Calculated properties

SiSn [P3m1] | LDA (VWN) | computed band gap: 0.00 eV
Ga$_3$AsP$_2$O$_{12}$ [C2], (100) plane strained biaxially by +1.6% | PBEsol | computed band gap: 3.80 eV
In$_2$GaAlO$_6$ [Cm] | HSE06@PBE | computed band gap: 3.46 eV
Ti$_3$Al$_5$ [Pmmm], uniaxial strain ∥ [100]: +1% | LDA | computed band gap: 0.00 eV
KTaO$_2$S [P4/mmm], under 5 GPa | GW (G₀W₀@PBE) | computed band gap: 1.56 eV
ZrSi$_2$O$_6$ [C222] | HSE06@PBE | computed band gap: 6.78 eV
GaInO3 [C2/m], at 8 GPa | r²SCAN+D3(BJ) | computed band gap: 2.29 eV; vs measured: GaInO3 (β-Ga2O3 type, C2/m) at ambient pressure: band gap = 3.3 eV (approximate)
Pb2RuTaO6 [Pmm2] | HSE03 | computed band gap: 0.00 eV
As2S2Te [I41md] | HSE06@PBE | computed band gap: 0.33 eV
Ag$_3$Co$_3$Sn$_2$ [R3m], FM state | LDA | computed band gap: 0.00 eV
FeCo$_2$Ni$_4$Au [Pmm2], in the FeCo$_2$Ni$_4$Cu lattice | vdW-DF2 | computed band gap: 0.00 eV
Sr$_2$PH [P4/mmm], in the Sr$_2$AsH lattice | HSE06 (remark: doubtful: the step to a band edge, which was taken from another method's bands, may not hold here) | computed band gap: 0.42 eV